DFT results

hydroxylated α-cristobalite SiO<sub>2</sub>(101) (single silanols, 4.9 OH/nm²), band of the Si-O stretch of OH bonded to Si (mixed with the bend of OH bonded to Si; motion of the slab's own bonds; the higher in wavenumber of 2 such; one mode per cell) at the reacting site before the step O-H* + Ir(MeCp)(chd) → O-Ir(chd)* + MeCpH (chd = 1,3-cyclohexadiene), supercell cross-section 1.6 nm² by r²SCAN+rVV10 (remark: such values missed their lab check in r2SCAN+rVV10) => harmonic frequency 954 1/cm